Calculated properties

crystal & symmetry & case & method & remark & result \\
\hline
hcp Ag & P63/mmc & Fe substituting for Ag, 1 in 36 & HISS & doubtful & total spin moment per cell 3.776 μ_B \\
Mg3CdSn2O8 & C2/m & neutral Sn vacancy, 28-atom cell & TASK & - & total spin moment per cell 4 μ_B; largest atomic spin magnetic moment 0.724 μ_B \\
ordered AlP0.5As0.5 & P1 & neutral P vacancy (V(P)) (site 3 of 4), periodic cell with 32 atoms & DFT-r2SCAN & doubtful: the moment doesn't fit the electron count, so bands are partly filled on this k-mesh & total spin moment per cell 0.779 μ_B; largest atomic spin magnetic moment 0.060 μ_B \\
Bi2O2Se & I4/mmm & Cd substituting for Bi, 1 in 10 & DFT-PBEsol & doubtful & total spin moment per cell 0.997 μ_B \\
Ba2ScAsO6 & Fm-3m & Sn at the As position (Sn(As)), on 1 of 4 sublattice sites & DD-r²SCANH & doubtful & total spin moment per cell 1 μ_B \\
calcium metagermanate perovskite & Pnma & Cr at the Ge position (Cr(Ge)), on 1 of 8 sublattice sites & DFT-PBEsol & - & total spin moment per cell 2 μ_B; largest atomic spin magnetic moment 1.681 μ_B \\
anatase TiO2 & I41/amd & Rh substituting for Ti, 1 in 10 & r²SCAN+rVV10 & - & total spin moment per cell 1 μ_B \\
HfVS2Te2 & P2/m & As at the Te position (As(Te)), on 1 of 8 sublattice sites & HSEsol & - & total spin moment per cell 5.45 μ_B; largest atomic spin magnetic moment 1.728 μ_B \\
AgBi3O4Br2 & Amm2 & Pb substituting for Bi (site 2 of 3), 1 in 9 & DFT-r2SCAN & - & total spin moment per cell 1 μ_B; largest atomic spin magnetic moment 0.428 μ_B \\
BaAgBiSe3 & P21/m & Sn at the Bi position (Sn(Bi)), on 1 of 4 sublattice sites & SCAN & - & total spin moment per cell 1 μ_B; largest atomic spin magnetic moment 0.213 μ_B \\
MgMnBi2S4Cl2 & C2/m & neutral H at an interstitial site (H(i)), periodic cell with 30 atoms & DFT-r2SCAN & not the ground state & total spin moment per cell 14 μ_B; largest atomic spin magnetic moment 4.438 μ_B \\
karrooite (magnesium dititanate) & Cmcm & Ru at the Ti position (Ru(Ti)), on 1 of 12 sublattice sites & DFT-PBEsol & - & total spin moment per cell 2 μ_B \\
barium indate & C2/m & Pb at the In position (Pb(In)), on 1 of 8 sublattice sites & mBEEF & - & total spin moment per cell 1 μ_B; largest atomic spin magnetic moment 0.238 μ_B \\
Al6BAs7 & R3m & Pb at the Al position (Pb(Al)) (site 2 of 6), on 1 of 24 sublattice sites & DFT-PBEsol & doubtful: the moment doesn't fit the electron count, so bands are partly filled on this k-mesh & total spin moment per cell 0.556 μ_B; largest atomic spin magnetic moment 0.059 μ_B \\
Bi2Si3O9 & P63/m & Ti substituting for Bi, 1 in 4 & DFT (LDA) & - & total spin moment per cell 1 μ_B; largest atomic spin magnetic moment 0.712 μ_B \\
K3CuC4N4 & R3c & neutral Li interstitial, 24-atom cell & r²SCAN+rVV10 & - & total spin moment per cell 1 μ_B; largest atomic spin magnetic moment 0.048 μ_B \\
Ba2BiTaO6 & R-3 & neutral Ta-on-Ba antisite, 40-atom cell & DFT-PBEsol & - & total spin moment per cell 1 μ_B; largest atomic spin magnetic moment 0.101 μ_B \\
Cs2CdNiF6 & Fm-3m & neutral Cs vacancy (V(Cs)), periodic cell with 30 atoms & DFT-HSE06 & not the ground state & total spin moment per cell 7 μ_B; largest atomic spin magnetic moment 2.097 μ_B \\
M-YTaO4 & C2/c & Ru substituting for Ta, 1 in 4 & DFT-PBEsol & - & total spin moment per cell 3 μ_B; largest atomic spin magnetic moment 1.514 μ_B \\
ZrNbO4F & P2221 & Cl at the O position (Cl(O)) (next to 1 Nb), on 1 of 16 sublattice sites & vdW-DF-cx & doubtful & total spin moment per cell 0.184 μ_B; largest atomic spin magnetic moment 0.068 μ_B \\
Mo3S3Se2Te & P1 & neutral Mo vacancy (next to 2 S, 2 Se and 2 Te), 36-atom cell & r²SCAN+rVV10 & - & total spin moment per cell 2 μ_B; largest atomic spin magnetic moment 0.312 μ_B \\
B20 cobalt monosilicide & P213 & Be at the Si position (Be(Si)), Be doping level: 25% & SOGGA & doubtful: the moment doesn't fit the electron count, so bands are partly filled on this k-mesh & total spin moment per cell 1.756 μ_B; largest atomic spin magnetic moment 0.476 μ_B \\
scheelite-type zirconium orthosilicate & - & Cu at the Si position (Cu(Si)), on 1 of 4 sublattice sites & DFT-r2SCAN & - & total spin moment per cell 1 μ_B; largest atomic spin magnetic moment 0.397 μ_B \\
CsCaMnCl6 & C2 & O at the Cl position (O(Cl)) (site 1 of 3), on 1 of 18 sublattice sites & PBEsol+SOC & - & total spin moment per cell 11 μ_B; largest atomic spin magnetic moment 3.667 μ_B; maximum absolute site-resolved orbital moment m_orb 0.016 μ_B \\